Computed values

crystal	space group	functional	result
ZrRuB₄	Pbam	r2SCAN	interband ε2 (3 eV) 15; interband ε2 (5 eV) 9.9
Ca3Nb4O12F2	R-3m	r2SCAN	distance to the next valence band 0.02 eV
ordered HgTe₀.₅S₀.₅	P4̄m2	r2SCAN+rVV10	absorption of a small sphere in water (400 to 700 nm) 10 μm²/μm³; absorption of a small sphere in water (700 to 1350 nm) 3.1 μm²/μm³
calcium hexafluoroplatinate(IV) (CaPtF₆)	R3̄	r2SCAN	mean Bader charge (Ca) 1.72 e; mean Bader charge (Pt) 2.07 e; mean Bader charge (F) -0.63 e
BiZnO2I	P21/m	r2SCAN with spin–orbit coupling	valence spin splitting 0.00 meV; valence spin splitting coefficient α 0.00 eV Å; conduction spin splitting 0.00 meV; conduction spin splitting coefficient α 0.00 eV Å
NbNiAl	Imma	r2SCAN	electrons per atom (filled shells, Nb 4d) 4.3; band centre from the Fermi level (filled shells, Nb 4d) -1.99 eV; electrons per atom (filled shells, Ni 3d) 8.8; band centre from the Fermi level (filled shells, Ni 3d) -2.30 eV; electrons per atom (filled shells, Al 3p) 2.4; band centre from the Fermi level (filled shells, Al 3p) -3.47 eV
Hf2Si	I4/mcm	r2SCAN	wavelength (dip in reflectance) 460 nm; reflectance (dip in reflectance) 44 %
Ca₂YMgS₄	P2/m	r2SCAN	absorption of a small sphere in water (400 to 700 nm) 4.1 μm²/μm³; absorption of a small sphere in water (700 to 1350 nm) 29 μm²/μm³
Gd₂GeWO₈	I4̄	r2SCAN	hole mass (in the ab plane) 3.8 m_e; hole mass (along c) 12 m_e
CaAu₂Ga₂	P4/nmm	r2SCAN	interband ε2 (3 eV) 5.1; interband ε2 (5 eV) 5.7
TaPt₃	P6₃/mmc	r2SCAN	states at the Fermi level 0.45 per eV per atom
Cs3Ho3NpS8	R-3m	r2SCAN+rVV10	mean Bader basin volume (Cs) 36.2 Å³; mean Bader basin volume (Ho) 15.3 Å³; mean Bader basin volume (Np) 19.0 Å³; mean Bader basin volume (S) 32.4 Å³
K₃ZnMn₂F₉	P3̄m1	r2SCAN+U	calculated least direct gap 3.84 eV
CeYH₂Br₄	P6̄m2	r2SCAN+rVV10	net magnetic moment 0.00 μB per atom
GaV₄Te₈	F4̄3m	r2SCAN+rVV10	magnetisation 0.24 T; spin polarisation at Fermi level 66 %
6H perovskite NaBa₃Os₂O₉	-	r2SCAN	colour CIELAB (L*) 59; colour CIELAB (a*) -15; colour CIELAB (b*) 9; colour CIELAB (C*) 17
BaPt2Ga	Pmmn	r2SCAN	electrons per atom (filled shells, Ga 4p) 2.4; band centre from the Fermi level (filled shells, Ga 4p) -3.37 eV
KSrVSe₄	P2₁/m	r2SCAN+rVV10 shifted to the HSE06 gap	calculated onset above band gap 0.32 eV; onset of direct absorption at 10 per μm 2.24 eV; direct absorption at 589 nm 0.41 per μm; efficiency of an ideal solar cell 0.5 μm thick by direct absorption 17.1 %
ZrIrGa	P6̄2m	r2SCAN	plasma frequency 3.51 eV; rms Fermi velocity 4.10 ×10⁵ m/s; resistivity times mean free path 18.2 ×10⁻¹⁶ Ω m²; lowest plasma frequency 2.47 eV; highest plasma frequency 4.98 eV; resistivity times mean free path along best axis 10.5 ×10⁻¹⁶ Ω m²
Ti₅Ir₆Zn	Immm	r2SCAN	field gradient Vzz (Zn) -0.70 ×10²¹ V/m²; field gradient's asymmetry (Zn) 0.46; quadrupole coupling size (Zn) 2.06 MHz; highest NQR line (Zn) 0.594 MHz
GdTbAg₂S₄	Cmm2	r2SCAN	volume 22.3 Å³ per atom
C₄H₁₆N₁₀O₆Se	P1̄	r2SCAN+rVV10	mean Bader charge (C) 1.73 e; mean Bader charge (H) 0.55 e; mean Bader charge (O) -1.18 e; mean Bader charge (N) -1.16 e; mean Bader charge (Se) 2.96 e
Ca₂IrPtSn₄	Amm2	r2SCAN	electrons per atom (filled shells, Ir 5d) 8.3; band centre from the Fermi level (filled shells, Ir 5d) -2.74 eV; electrons per atom (filled shells, Pt 5d) 9.1; band centre from the Fermi level (filled shells, Pt 5d) -3.84 eV; electrons per atom (filled shells, Sn 5s) 1.5; band centre from the Fermi level (filled shells, Sn 5s) -7.77 eV
RbPbTmCl6	P312	r2SCAN+rVV10	volume 33.3 Å³ per atom